Computed values

Crystal	Space group	Functional	Result
Ti₂Co₂Ga intermetallic	Immm, orthorhombic	DFT-r2SCAN	states at the Fermi level per eV per atom of its element (Ti 3d) 0.68; states at the Fermi level per eV per atom of its element (Co 3d) 0.51; states at the Fermi level per eV per atom of its element (Ga 4s) 0.025; states at the Fermi level per eV per atom of its element (Ga 4p) 0.27
La₂CuZn₃Al₄ intermetallic	P4̄m2, tetragonal	DFT-r2SCAN	states at the Fermi level per eV per atom of its element (La 5d) 0.73; states at the Fermi level per eV per atom of its element (La 4f) 0.070; states at the Fermi level per eV per atom of its element (Cu 3d) 0.11; states at the Fermi level per eV per atom of its element (Zn 3d) 0.013; states at the Fermi level per eV per atom of its element (Al 3p) 0.31
Ba3Mg2Sn9	Immm	DFT-r2SCAN	states at the Fermi level per eV per atom of its element (Ba 5d) 0.30; states at the Fermi level per eV per atom of its element (Sn 5s) 0.050; states at the Fermi level per eV per atom of its element (Sn 5p) 0.32
CrRh₄Al₃ intermetallic	Pmmm, orthorhombic	DFT-r2SCAN	states at the Fermi level per eV per atom of its element (Cr 3d) 1.40; states at the Fermi level per eV per atom of its element (Rh 4d) 0.53; states at the Fermi level per eV per atom of its element (Al 3p) 0.085
VFe₄Ga intermetallic	C2/m, monoclinic	DFT-r2SCAN	states at the Fermi level per eV per atom of its element (V 3d) 0.75; states at the Fermi level per eV per atom of its element (Fe 3d) 0.52; states at the Fermi level per eV per atom of its element (Ga 4s) 0.061; states at the Fermi level per eV per atom of its element (Ga 4p) 0.17
AgGa₂ intermetallic	P3̄m1, trigonal	DFT-r2SCAN	states at the Fermi level per eV per atom of its element (Ag 4d) 0.047; states at the Fermi level per eV per atom of its element (Ga 4s) 0.076; states at the Fermi level per eV per atom of its element (Ga 4p) 0.25
erbium cobalt boride (ErCo₄B)	P6/mmm, hexagonal	DFT-r2SCAN	states at the Fermi level per eV per atom of its element (Er 5d) 0.28; states at the Fermi level per eV per atom of its element (Co 3d) 0.64; states at the Fermi level per eV per atom of its element (B 2p) 0.23
Ca₃Pt₈Cu intermetallic	R3m, rhombohedral	DFT-r2SCAN	states at the Fermi level per eV per atom of its element (Ca 3d) 0.22; states at the Fermi level per eV per atom of its element (Pt 5d) 0.57; states at the Fermi level per eV per atom of its element (Cu 3d) 0.090